{"compound": "FeSi-type PtAl", "method": "DFT-r2SCAN", "cohesive energy (Ec) [eV atom⁻¹]": 5.74}
{"compound": "cubic CaFe4Sb12", "space_group": "Im-3, no. 204", "method": "PBE+D3", "magnetic moment [μ_B/atom]": 0.12}